formula, symmetry, functional, result
Mn4Ni4SbAs3, P-43m, r²SCAN, heat of formation -0.4 eV per atom
rutile magnesium fluoride, -, derived from diffusion Monte Carlo on cohesion (with LDA's fixed nodes) and from the RPA on formation and cohesion (on r²SCAN's orbitals), amount by which the random phase approximation underestimates the cohesive energy 0.21 eV per atom